Simulation summary

We ran r2SCAN meta-GGA on Fe4Ba4O11 (P1, #1) and found that its bulk modulus B is 102 GPa.
When Os2Tb2Ge2B (C2/m, #12) is calculated with DFT (PBEsol), the bulk modulus B is 132 GPa.
We ran r2SCAN meta-GGA on RuMnBa2O6 (R-3m, #166) and found that its bulk modulus B is 118 GPa.
When GeAs4Te7 (P-3m1, #164) is calculated with r²SCAN+rVV10, the bulk modulus B is 38 GPa.
We ran r2SCAN meta-GGA on In2NiCa (Cmcm, #63) and found that its bulk modulus B is 64 GPa.
We ran r2SCAN meta-GGA on ZrIn31N32 (Pm-3m, #221) and found that its bulk modulus B is 186 GPa.
When Dy2SbSe (Pmmn) is calculated with r2SCAN meta-GGA, the bulk modulus B is 74 GPa.
When Cd2Ir2O7 (Fd-3m) is calculated with DFT (PBEsol), the bulk modulus B is 188 GPa.
We ran r2SCAN meta-GGA on CrB-type PtNd and found that its bulk modulus B is 100 GPa.
When Nd5CuTe4 (I4/m) is calculated with r²SCAN+rVV10, the bulk modulus B is 62 GPa.
When ZnAlPSe (Pmn21) is calculated with r²SCAN+rVV10, the bulk modulus B is 78 GPa.
When Gd2NBr3 (P-1, #2) is calculated with r2SCAN meta-GGA, the bulk modulus B is 26 GPa.
We ran r²SCAN+rVV10 on ZnNdAsO (P4/nmm, #129) and found that its bulk modulus B is 82 GPa.
When PdMg8 (I4/mmm, #139) is calculated with r²SCAN+rVV10, the bulk modulus B is 47 GPa.
We ran r²SCAN+rVV10 on AuPtLa (Pmma, #51) and found that its bulk modulus B is 110 GPa.
When Ni12FeTi3 (P-6m2, #187) is calculated with r2SCAN meta-GGA, the bulk modulus B is 213 GPa.
We ran r2SCAN meta-GGA on Mn5PdS8 (C2/m) and found that its bulk modulus B is 76 GPa.
When NaZnGe (P21/c) is calculated with r2SCAN meta-GGA, the bulk modulus B is 40 GPa.
We ran r²SCAN+U on MnCeBa2O5 (Cmc21, #36) and found that its bulk modulus B is 91 GPa.
When ZrGeSi (Cmcm, #63) is calculated with r2SCAN meta-GGA, the bulk modulus B is 124 GPa.
When SnCdCu2Te2Se2 (C2, #5) is calculated with r²SCAN+rVV10, the bulk modulus B is 57 GPa.
We ran r2SCAN meta-GGA on Ga2BaB2O7 (Cmcm, #63) and found that its bulk modulus B is 89 GPa.
We ran r²SCAN+rVV10 on GaSc4S6 (Cmcm, #63) and found that its bulk modulus B is 62 GPa.
We ran r2SCAN meta-GGA on Nb4Ta2C5 (C2/m, #12) and found that its bulk modulus B is 258 GPa.